Computed values

With PBE0, we obtain for magnesium incorporated on the gallium sublattice paired with interstitial gallium (Mg_Ga–Ga_i) in monoclinic gallium sesquioxide a binding energy ((Mg_Ga–Ga_i)^{••} formed from Mg_Ga′ + Ga_i^{•••}, positive if bound) of 1.65 eV and a binding energy ((Mg_Ga–Ga_i)^{×} formed from Mg_Ga′ + Ga_i^{•}, positive if bound) of 0.47 eV.

With r2SCAN, we obtain for carbon incorporated on the oxygen sublattice paired with hafnium incorporated on the silicon sublattice (CO–HfSi) in quartz (silicon(IV) oxide) [P3221] (remark: C_O–Hf_Si(+1) may not be converged; the host may rearrange around C_O–Hf_Si(+1)) a binding energy ((C_O–Hf_Si)^{•} formed from C_O^{•} + Hf_Si^{×}, positive if bound) of 0.93 eV.

With HSE06, we obtain for boron incorporated on the aluminum sublattice paired with an aluminum vacancy defect (BAl–VAl) in w-aluminium nitride (remark: B_Al–v_Al(+3) can rearrange into a lower defect; the host may rearrange around B_Al–v_Al(+3); B_Al–v_Al can rearrange into a lower defect; v_Al can rearrange into a lower defect) a binding energy ((B_Al–Vac_Al)^{•••} formed from B_Al^{•} + Vac_Al^{•} + h⁺, positive if bound) of 0.53 eV.

With HSE06, we obtain for phosphorus incorporated on the silicon sublattice paired with an oxygen interstitial (P_Si–O_i) in 4H-carborundum [P63mc] a binding energy (p-type limit, E_F = E_v, positive if bound) of -0.11 eV, a binding energy (E_F = E_v + E_g/2, positive if bound) of 0.26 eV, a binding energy (n-type limit, E_F = E_c, positive if bound) of 0.71 eV and a binding energy (neutral defects, positive if bound) of 0.47 eV.

Calculations on Cl on O's site next to Ta on Zr's site in monoclinic ZrO2 [P21/c] with HSE06 yield a binding energy ((Cl_O–Ta_Zr)^{••} formed from Cl_O^{•} + Ta_Zr^{•}, positive if bound) of -0.24 eV, a binding energy ((Cl_O–Ta_Zr)^{•} formed from Cl_O^{•} + Ta_Zr^{×}, positive if bound) of 0.22 eV, a binding energy ((Cl_O–Ta_Zr)^{×} formed from Cl_O^{×} + Ta_Zr^{×}, positive if bound) of 0.54 eV and a binding energy ((Cl_O–Ta_Zr)′′ formed from Cl_O′ + Ta_Zr^{×} + e⁻, positive if bound) of 0.82 eV.

Calculations on Al on Hf's site next to S on O's site in monoclinic HfO2 [P21/c] with HSE06 (remark: the host may rearrange around Al_Hf–S_O(+5); Al_Hf–S_O(+5) may not be converged; the host may rearrange around S_O(+6); S_O(+6) may not be converged; a level of Al_Hf–S_O may be missing) yield a binding energy ((Al_Hf–S_O)^{•••••} formed from Al_Hf′ + S_O^{••••••}, positive if bound) of 3.77 eV.

Calculations on tungsten incorporated on the hafnium sublattice paired with a hafnium vacancy defect (WHf–VHf) in monoclinic hafnium zirconate [Pc] (ordered alloy) with PBE0 (remark: W_Hf–v_Hf(-4) may not be converged; W_Hf–v_Hf can rearrange into a lower defect; v_Hf can rearrange into a lower defect; a level of W_Hf–v_Hf may be missing) yield a binding energy ((W_Hf–Vac_Hf)′′′′ formed from W_Hf^{×} + Vac_Hf′′′′, positive if bound) of 0.05 eV.

Calculations on hafnium incorporated on the aluminum sublattice paired with magnesium incorporated on the aluminum sublattice (HfAl–MgAl) in alpha-aluminum(III) oxide with HSE06 yield a binding energy ((Hf_Al–Mg_Al)^{•} formed from Hf_Al^{•} + Mg_Al^{×}, positive if bound) of 0.26 eV, a binding energy ((Hf_Al–Mg_Al)^{×} formed from Hf_Al^{•} + Mg_Al′, positive if bound) of 0.57 eV, a binding energy ((Hf_Al–Mg_Al)′ formed from Hf_Al^{×} + Mg_Al′, positive if bound) of 0.13 eV and a binding energy ((Hf_Al–Mg_Al)′′ formed from Hf_Al′ + Mg_Al′, positive if bound) of -0.15 eV.

With r2SCAN, we obtain for magnesium incorporated on the silicon sublattice paired with phosphorus incorporated on the silicon sublattice (MgSi–PSi) in beta-trisilicon tetranitride [P63/m] a binding energy ((Mg_Si–P_Si)^{×} formed from Mg_Si′ + P_Si^{•}, positive if bound) of 1.01 eV, a binding energy ((Mg_Si–P_Si)′ formed from Mg_Si′′ + P_Si^{•}, positive if bound) of 1.51 eV and a binding energy ((Mg_Si–P_Si)′′′ formed from Mg_Si′′ + P_Si′, positive if bound) of -0.37 eV.

With HSE06, we obtain for As on N's site next to interstitial Be in wurtzite GaN [P63mc] (remark: the host may rearrange around As_N–Be_i(0)) a binding energy (n-type limit, E_F = E_c, positive if bound) of 0.43 eV and a binding energy (neutral defects, positive if bound) of 0.43 eV.

With HSE06, we obtain for silicon incorporated on the germanium sublattice paired with silicon incorporated on the germanium sublattice (SiGe–SiGe) in argutite (germanium(IV) oxide) a binding energy ((Si_Ge–Si_Ge)^{×} formed from Si_Ge^{×} + Si_Ge^{×}, positive if bound) of -0.03 eV.

With HSE06, we obtain for arsenic incorporated on the silicon sublattice paired with tin incorporated on the germanium sublattice (AsSi–SnGe) in zincblende SiGe (ordered alloy) (remark: As_Si–Sn_Ge(+1) can rearrange into a lower defect; Sn_Ge(0) can rearrange into a lower defect) a binding energy (p-type limit, E_F = E_v, positive if bound) of 0.13 eV, a binding energy (E_F = E_v + E_g/2, positive if bound) of 0.13 eV, a binding energy (n-type limit, E_F = E_c, positive if bound) of 0.13 eV and a binding energy (neutral defects, positive if bound) of 0.13 eV.